Calculated properties

Q: What does LDA give for MgGeO2 (space group #129)?
A: The formation energy is -1.7 eV per atom.